Crystal & Space group & System & Theory & Remark & Smallest-magnitude principal value of the ²⁹Si hyperfine tensor [MHz] & ²⁹Si A-tensor principal component of second-largest magnitude [MHz] & Largest-magnitude principal component of A(²⁹Si) [MHz] \\
\hline
hafnon (hafnium silicate) & - & F_O-Ti_Hf, charge -1, spin 1, about Cs symmetry, nucleus: Si with 4 O at 1.61 to 1.64 Å, 3.61 Å from the atom with the most spin & HSE06 hybrid DFT & the isotropic part lacks core polarization & -1.77 & -2.16 & -2.89 \\
4H-silicon carbide & - & Be_Si-F_C, 4H polytype, charge 0, spin 1/2, on the hexagonal site of Si and the quasi-cubic site of C, about C1 symmetry, nucleus: Si with 3 C at 1.85 to 1.86 Å, with the most spin & HSE06 hybrid DFT & this charge is never the stable one; the isotropic part lacks core polarization & -245 & -245 & -431 \\
α-quartz silica & P3₂21 & B_Si-Kᵢ, charge +1, spin 1/2, about C1 symmetry, nucleus: Si with 4 O at 1.60 to 1.62 Å, 3.78 Å from the atom with the most spin & HSE06 hybrid DFT & the isotropic part lacks core polarization & 1.73 & 2.68 & 2.95 \\
h-boron nitride & P6₃/mmc & Si_B center, at the measured lattice, charge 0, spin 1/2, about C3v symmetry, nucleus: Si with 3 N at 1.69 Å, part of the defect and with the most spin & HSE06 hybrid DFT & the isotropic part lacks core polarization & -744 & -744 & -930 \\
zinc-blende SiGe & F-43m & Au on Si's site, an ordered alloy, charge 0, spin 1/2, about Cs symmetry, nucleus: Si with 4 Ge at 2.40 to 2.42 Å, 4.5 Å from the atom with the most spin, mean of 2 alike & HSE06 hybrid DFT & not the lowest state that a search found; the ground state is unsure; sensitive to the k-mesh; the isotropic part lacks core polarization & -8.88 & -9.40 & -15.0 \\